When a (100) slab of monoclinic Mg4Ag2In5 (No. 10) (top layer half a layer of In, then In and Mg) is calculated with r²SCAN, the work function is 4.19 eV. We ran r²SCAN on a (001) slab of monoclinic CoNiAs4 (No. 10) (top layer As, then Ni) and found that its work function is 5.06 eV. We ran r²SCAN on the (101) surface of NiSb2 (Pnnm) (ending in Sb over Ni) and found that its work function is 4.75 eV. When a (001) slab of tetragonal Tm3Al2 (No. 136) (top layer Al, then Tm) is calculated with r²SCAN, the work function is 3.36 eV. We ran r²SCAN on a (105) slab of tetragonal Sc5IrIn4 (No. 123) (top layer Sc, then Sc3IrIn4) and found that its work function is 3.95 eV. We ran r²SCAN on a (131) slab of orthorhombic PrCuSn2 (No. 63) (top layer Cu, then Sn) and found that its work function is 3.98 eV. When a (001) slab of tetragonal MgNbRu2 (No. 123) (top layer Ru, then Nb) is calculated with r²SCAN, the work function is 3.83 eV. We ran r²SCAN on a (101) slab of tetragonal Zr8N5 (No. 115) (top layer Zr2N, then Zr2N2) and found that its work function is 2.81 eV. When a (101) slab of FeB-type LaCu (top layer La, then La and Cu) is calculated with r²SCAN, the work function is 2.37 eV. We ran r²SCAN on a (11-20) slab of hexagonal PrMgPt (No. 189) (top layer Mg, then 2 Pr) and found that its work function is 2.87 eV. When the (0001) surface of Sc2Pt4GaAl (P-3m1) (ending in Pt over Ga) is calculated with r²SCAN, the work function is 4.72 eV. We ran r²SCAN on a (103) slab of tetragonal YbPd2Si2 (No. 139) (top layer Pd, then Si) and found that its work function is 4.08 eV. When the (001) surface of Rh2MoO6 (P42/mnm) (ending in half a plane of MoO2 over 2 O) is calculated with r²SCAN, the work function is 6.03 eV. When the (110) surface of Pd3In (Pm-3m) (ending in 2 Pd over PdIn) is calculated with r²SCAN, the work function is 4.49 eV. When the (111) surface of Cr4GeTe8 (F-43m) (ending in half a plane of Cr over 3 Te) is calculated with r2SCAN+rVV10, the work function is 4.90 eV. We ran r²SCAN on a (100) slab of G-phase V6Ni16Si7 (top layer 4 Si, then V) and found that its work function is 4.81 eV. When a (010) slab of orthorhombic ThOs2B2 (No. 70) (top layer B, then ThOs2) is calculated with r²SCAN, the work function is 4.17 eV. When the (0001) surface of CaCu5 (P6/mmm) (ending in CaCu2 over 3 Cu) is calculated with r²SCAN, the work function is 3.58 eV. When the (10-10) surface of beta-MoSi2 (P6222) (ending in half a plane of Si over Si) is calculated with r²SCAN, the work function is 4.67 eV. Experiment gives MoSi2 (I4/mmm) a work function of 4.73 eV. When the (01-11) surface of In2Te (P-3m1) (ending in In2Te over In2Te) is calculated with r2SCAN+rVV10, the work function is 3.79 eV. When a (001) slab of tetragonal ScTiCu4Ga2 (No. 123) (top layer ScGa, then 2 Cu) is calculated with r²SCAN, the work function is 3.51 eV. We ran r²SCAN on a (001) slab of tetragonal Cr3PtN (No. 115) (top layer Cr, then N) and found that its work function is 4.22 eV. We ran r²SCAN on a (0001) slab of rhombohedral Sc2N (No. 166) (top layer Sc, then N) and found that its work function is 3.71 eV. When a (001) slab of orthorhombic Zr5Ga (No. 65) (top layer 3 Zr, then Zr2Ga) is calculated with r²SCAN, the work function is 3.96 eV.